DFT results

We ran r2SCAN meta-GGA on InCuAl2O4 (P-6m2) (on the lattice of InCuGa2O4) and found that its min. optical phonon freq. at Γ (imag. as negative) is 63.85 1/cm.
We ran DFT (PBEsol) on tetragonal strontium zirconium lead oxide (Sr2ZrPbO6) (#123) (on the lattice of Ba2ZrPbO6) and found that its calculated VBM–CBM gap is 1.17 eV.
When hexagonal palladium silicide (Pd2Si) (#189) (at 7.5 GPa) is calculated with rev-vdW-DF2, the N(E) within ~0.2 eV of EF is 0.222 states/eV per atom.
We ran r2SCAN+D3(BJ) on LiGd2ZnIn2 (P-6m2) and found that its N(E) within ~0.2 eV of EF is 0.502 states/eV per atom, its spin polarization P close to the Fermi level is -24.68 % and its maximum local spin moment is 6.987 Bohr magnetons.
We ran AM05 on trigonal NaCsSeO4 (#164) and found that its atomic volume is 18.6 Å^3/atom.
We ran DFT (PBEsol) on tetragonal ordered Sc0.5In0.5N (#123) (+1% uniaxial strain along [110]) (remark: without LO-TO splitting) and found that its ω_max(Γ) is 512 1/cm.
When MnSe (P63/mmc) (+1.5% biaxial strain in the (10-10) plane) is calculated with HSE06 hybrid DFT, the maximum local spin moment is 4.369 Bohr magnetons.
We ran HSE06 hybrid DFT on rhombohedral scandium oxide (Sc2O3) (#148) and found that its calculated minimum direct band gap is 6.008 eV. Experimentally, Sc2O3 (Ia-3) has a band gap of 5.7 eV.